TiLaAsO2 in Cmcm, No. 63, hole carriers by HSE06+SOC => peak thermoelectric power factor per relaxation time at room temperature for a thermopower magnitude of 100 μV/K or more 6.8 ×10¹⁰ W/(m K² s)
strontium copper zirconium sulfide (Sr2Cu2ZrS5) in C2/m, No. 12, electrons as charge carriers by r²SCAN+SOC (remark: The undoped crystal's own electrons and holes change the coefficient by 10 μV/K or more up to 10¹⁹ per cm³ at 600 K and up to 10²⁰ at 900 K, and the second set's often at heavier doping and lower temperature too. Those values hang on the gap, and on giving electrons and holes the same relaxation time. r2SCAN usually makes a gap too narrow. HSE06 gives these bands a gap of 0.91 eV) => (S²σ/τ)_max at room temperature 5.5 ×10¹⁰ W/(m K² s), (S²σ/τ)_max at T = 600 K 16 ×10¹⁰ W/(m K² s), (S²σ/τ)_max at T = 900 K 23 ×10¹⁰ W/(m K² s)